First-principles data

We ran mBEEF on Nb substituting for Pd in A15 V3Pd (space group Pm-3n) (1 in 8) and found that its density of states N(E) averaged over approximately E$_F$ ± 0.4 eV is 1.168 states/eV per atom.